Simulation summary

the reaction Hf(NH2)Cp2* → Hf(NH2)(Cp)* + (Cp)* on Hf/N-terminated HfN(100); rev-vdW-DF2; Hf-C distance in the transition state (breaking bond) 2.95 Å; magnitude of the transition state's imaginary frequency (rigid slab) 76 cm-1; net Bader charge on the adsorbate in the transition state -0.80 e; zero-point correction to the forward barrier 0.04 eV